{"formula": "Ru2NbAl", "sg": "Fm-3m", "case": "r2SCAN structure", "xc": "GGA-PBEsol", "remark": "it has a gap, or nearly one, in some functional, so may be no metal", "average carrier speed at the Fermi level [×10⁵ m/s]": 4.17}
{"formula": "rock-salt YAs", "case": "relaxed using the r2SCAN functional", "xc": "r²SCAN", "average carrier speed at the Fermi level [×10⁵ m/s]": 6.25}
{"formula": "Cu3Au-type Pt₃In", "case": "relaxed using the r2SCAN functional", "xc": "r²SCAN", "average carrier speed at the Fermi level [×10⁵ m/s]": 4.93}
{"formula": "1T'-TaTe2", "sg": "C2/m", "case": "r2SCAN structure, axes b < c < a", "xc": "r²SCAN + SOC", "remark": "without dispersion, so weakly bound layers or chains may lie too far apart", "average carrier speed at the Fermi level [×10⁵ m/s]": 3.66}
{"formula": "CsCl-type LuHg", "sg": "Pm-3m", "case": "r2SCAN structure", "xc": "LAK", "average carrier speed at the Fermi level [×10⁵ m/s]": 7.84}
{"formula": "Ta₂Te₃", "sg": "C2/m", "case": "r2SCAN-optimized geometry with lattice parameters b < c < a", "xc": "r²SCAN", "remark": "without dispersion, so weakly bound layers or chains may lie too far apart", "average carrier speed at the Fermi level [×10⁵ m/s]": 2.98}
{"formula": "SrHg₂", "sg": "Imma", "case": "r2SCAN-optimized geometry with lattice parameters a < b < c", "xc": "r²SCAN", "average carrier speed at the Fermi level [×10⁵ m/s]": 6.60}
{"formula": "B1 ScP", "case": "relaxed using the r2SCAN functional", "xc": "r²SCAN", "average carrier speed at the Fermi level [×10⁵ m/s]": 7.30}
{"formula": "hexagonal Pd₂As", "case": "relaxed using the r2SCAN functional", "xc": "r²SCAN", "average carrier speed at the Fermi level [×10⁵ m/s]": 4.88}
{"formula": "Bi9I2", "sg": "P21/m", "case": "r2SCAN structure, axes b < a < c", "xc": "GGA-PBEsol", "remark": "without dispersion, so weakly bound layers or chains may lie too far apart", "average carrier speed at the Fermi level [×10⁵ m/s]": 5.06}
{"formula": "ZrP", "sg": "Fm3̄m", "case": "relaxed using the r2SCAN functional", "xc": "LAK", "average carrier speed at the Fermi level [×10⁵ m/s]": 8.84}
{"formula": "LiYCu₂P₂", "sg": "P3̄m1", "case": "relaxed using the r2SCAN functional", "xc": "HSE", "remark": "its Fermi surface is small, so slight doping could change this greatly", "average carrier speed at the Fermi level [×10⁵ m/s]": 5.97}